Sc6MoO12 [R-3, no. 148] by PBEsol => lowest optical-branch frequency at the BZ center (negative for an imaginary mode) 125.0 cm⁻¹, mean electronic dielectric constant ε∞ 5.656, isotropically averaged refractive index n(λ → ∞) 2.378, extraordinary minus ordinary refractive index -0.053
RbKZnTe [F-43m, no. 216] by PET-MAD-S 1.6 (machine-learned potential) => lowest optical-branch frequency at the BZ center (negative for an imaginary mode) 43.66 cm⁻¹
scheelite-type LuVO4, under biaxial strain of -2.4% in the (110) plane by PBEsol (remark: doubtful) => electron effective mass m* 2.28 m₀
CuAgSb2O4 [P1, no. 1] by r2SCAN => electron effective mass m* 0.66 m₀
C32H34N2O2Se2 [P-1, no. 2] by HSE06+D3(BJ) => theoretical band gap 1.13 eV
MoRuCo [Amm2, no. 38] by r2SCAN => formation energy from the elements 0.15 eV/atom
Ti6Tl2O [Fm-3m, no. 225] by PBEsol => longitudinal sound velocity vl (polycrystalline) 5.015 km s⁻¹, polycrystalline transverse sound velocity 2.504 km s⁻¹, elastic-constant Debye temperature TD 333.3 K
BaFeS2O8 [P-3m1], +1.5% uniaxial strain along [0001] by r2SCAN => largest local magnetic moment (spin contribution) 3.598 μ_B, E_strain 0.585 meV per atom, σ (uniaxial, tension positive) 0.867 GPa
Ba2SnTe3 [P-3m1, no. 164] by rSCAN (remark: doubtful: it includes the strain energy of another functional's geometry) => formation energy from the elements -1.41 eV/atom
HfV2N [P4/nmm] by PET-OMAD-S (machine-learned potential) => formation energy from the elements -0.97 eV/atom
Nb5Te2 [I4/mmm] by HISS => electronic DOS in a window of about ±0.2 eV centered on the Fermi energy 0.565 states/eV per atom
Pt2NiPdS8 [P-1] by r²SCAN+rVV10 => formation energy from the elements -0.44 eV/atom
Ba2ScBiSn2O9 [Cmmm, no. 65] by revTPSS => electron effective mass m* 0.56 m₀
Mg3ZnO4 [Pmmm, no. 47], +2% equibiaxial strain in (100), other strain components zero by rigid-ion Morse (force field) => E_strain 9.202 meV per atom, average of the two in-plane principal stresses (tension taken as positive) 7.458 GPa
Na2NiO2 [Immm, no. 71] by HSEsol => theoretical band gap 3.25 eV
ScInAl2N4 [P4/mmm, no. 123] by PBEsol => electron effective mass m* 0.33 m₀
Mg4HgS2Te3 [Cm, no. 8] by HSE06 => average volume per atom 29.3 Å3/atom
La6InGa2 [P-62m, no. 189] by r²SCAN+SOC => electronic DOS in a window of about ±0.2 eV centered on the Fermi energy 0.807 states/eV per atom
Sc2InN [R-3m] by SevenNet-0 (machine-learned potential) => single-crystal elastic constant C44 37.07 GPa, polycrystalline Poisson's ratio ν (Hill average) 0.352, longitudinal sound velocity vl (polycrystalline) 6.091 km s⁻¹, polycrystalline transverse sound velocity 2.912 km s⁻¹, elastic-constant Debye temperature TD 376.8 K
Sn5SSe3Te [I4mm, no. 107], under an applied pressure of 1 GPa by SCAN (remark: doubtful: the gap is so narrow that the bands may be crossed or inverted) => theoretical minimum direct energy gap 0.168 eV
face-centered cubic Ar by r²SCAN+D3(BJ) => average volume per atom 37.1 Å3/atom
Ni4CuAl3 [Pmmm] by SevenNet-0 (machine-learned potential) (remark: without LO-TO splitting) => ω_max(Γ) 326 cm⁻¹
ZrSi5N8 [I-4, no. 82] by GW (G0W0@r²SCAN) => theoretical minimum direct energy gap 4.827 eV
CsVCl6 [F-43m, no. 216] by LDA => theoretical minimum direct energy gap 0.640 eV